Computed values

| compound | symmetry | functional | result |
|---|---|---|---|
| MoNiIr | P21/m, #11 | DFT (r2SCAN) | ρλ figure of merit along the worst transport axis 13.2 ×10⁻¹⁶ Ω m² |
| Sc9InAl2 | P4/mmm, #123 | DFT (r2SCAN) | ρλ figure of merit along the worst transport axis 31.1 ×10⁻¹⁶ Ω m²; transport spin polarization Pt 20 % |
| V7Sn | I4/mmm | DFT (r2SCAN) | ρλ figure of merit along the worst transport axis 23.6 ×10⁻¹⁶ Ω m²; transport spin polarization Pt -7 % |
| ZrCoAl | P-62m, #189 | DFT (r2SCAN) | ρλ figure of merit along the worst transport axis 28.7 ×10⁻¹⁶ Ω m²; transport spin polarization Pt 6 % |
| Ca2Ga2Sn | Cmmm, #65 | DFT (r2SCAN) | ρλ figure of merit along the worst transport axis 25.5 ×10⁻¹⁶ Ω m² |
| Ca2RuIr3Ge4 | P-4m2, #115 | DFT (r2SCAN) | ρλ figure of merit along the worst transport axis 32.7 ×10⁻¹⁶ Ω m² |
| Ba2PtO4 | I4/mmm | DFT (r2SCAN) | ρλ figure of merit along the worst transport axis 640 ×10⁻¹⁶ Ω m²; transport spin polarization Pt 22 % |
| Fe8Ir | I4/mmm, #139 | DFT (r2SCAN) | ρλ figure of merit along the worst transport axis 11.6 ×10⁻¹⁶ Ω m²; transport spin polarization Pt 44 % |
| La2NiIr3Sn4 | P-4m2, #115 | DFT (r2SCAN) | ρλ figure of merit along the worst transport axis 55.3 ×10⁻¹⁶ Ω m² |
| BaCaMgSn2 | I-4m2 | DFT (r2SCAN) | ρλ figure of merit along the worst transport axis 122 ×10⁻¹⁶ Ω m² |
| CoPdPt | C2/m, #12 | DFT (r2SCAN) | ρλ figure of merit along the worst transport axis 9.51 ×10⁻¹⁶ Ω m²; transport spin polarization Pt 16 % |
| BaAgZn2 | Pmmn, #59 | DFT (r2SCAN) | ρλ figure of merit along the worst transport axis 43.7 ×10⁻¹⁶ Ω m² |
| La3Ag2Zn2Si4 | Immm, #71 | DFT (r2SCAN) | ρλ figure of merit along the worst transport axis 30.5 ×10⁻¹⁶ Ω m² |
| TiVIn2 | P4/mmm, #123 | DFT (r2SCAN) | ρλ figure of merit along the worst transport axis 24.1 ×10⁻¹⁶ Ω m² |
| La11Rh4In9 | Cmmm, #65 | DFT (r2SCAN) | ρλ figure of merit along the worst transport axis 51.9 ×10⁻¹⁶ Ω m² |
| Y8SbP3Te4 | R-3m, #166 | r²SCAN+rVV10 | ρλ figure of merit along the worst transport axis 49.2 ×10⁻¹⁶ Ω m² |
| Y3WC3 | Cmcm | DFT (r2SCAN) | ρλ figure of merit along the worst transport axis 80.5 ×10⁻¹⁶ Ω m²; transport spin polarization Pt 23 % |
| W10Si3B3 | Fmm2, #42 | DFT (r2SCAN) | ρλ figure of merit along the worst transport axis 14.7 ×10⁻¹⁶ Ω m² |
| Mg3In4 | Cmmm, #65 | DFT (r2SCAN) | ρλ figure of merit along the worst transport axis 13.5 ×10⁻¹⁶ Ω m² |
| Ti4GeSi7 | P-1, #2 | DFT (r2SCAN) | ρλ figure of merit along the worst transport axis 47.4 ×10⁻¹⁶ Ω m² |
| HfRh4Zn2In | P4/mmm, #123 | DFT (r2SCAN) | ρλ figure of merit along the worst transport axis 27.8 ×10⁻¹⁶ Ω m² |
| Sr2Ca3Si7 | P-62m, #189 | DFT (r2SCAN) | ρλ figure of merit along the worst transport axis 154 ×10⁻¹⁶ Ω m² |
| LaPd2Zn10 | Fmmm, #69 | DFT (r2SCAN) | ρλ figure of merit along the worst transport axis 13.4 ×10⁻¹⁶ Ω m² |
| Ca2ScPd4Sn3 | P-4m2, #115 | DFT (r2SCAN) | ρλ figure of merit along the worst transport axis 44.3 ×10⁻¹⁶ Ω m² |
| W4BeB3 | Pmm2, #25 | DFT (r2SCAN) | ρλ figure of merit along the worst transport axis 11.8 ×10⁻¹⁶ Ω m² |
| TiMo3 | P21/m | DFT (r2SCAN) | ρλ figure of merit along the worst transport axis 12.7 ×10⁻¹⁶ Ω m² |
| URhGa | P-62m | DFT (r2SCAN) | ρλ figure of merit along the worst transport axis 40.0 ×10⁻¹⁶ Ω m² |
| Hf2SiP3 | P-4m2 | DFT (r2SCAN) | ρλ figure of merit along the worst transport axis 73.9 ×10⁻¹⁶ Ω m² |
| ScHf2Pd3 | P4/mmm, #123 | DFT (r2SCAN) | ρλ figure of merit along the worst transport axis 13.7 ×10⁻¹⁶ Ω m² |
| Fe9ZnSi2 | I4/mmm, #139 | DFT (r2SCAN) | ρλ figure of merit along the worst transport axis 11.1 ×10⁻¹⁶ Ω m²; transport spin polarization Pt 75 % |
| NiPt5 | C2/m, #12 | DFT (r2SCAN) | ρλ figure of merit along the worst transport axis 8.37 ×10⁻¹⁶ Ω m²; transport spin polarization Pt 0.0 % |
| CaAu3Zn2 | Cmcm, #63 | DFT (r2SCAN) | ρλ figure of merit along the worst transport axis 26.1 ×10⁻¹⁶ Ω m² |